First-principles data

* ruthenium(IV) oxide (P4₂/mnm), Arᵢ migration: RPBE on rescaled r2SCAN geometries (remark: not checked against measurements; run without spin, though r2SCAN would give the crystal moments; the small cell strains the interstitial, raising its energy; reaching this path from the most stable site may cost more) activation energy for migration along [001] neglecting zero-point energy 1.09 eV, Em along [001] (incl. r2SCAN ZPE) 1.08 eV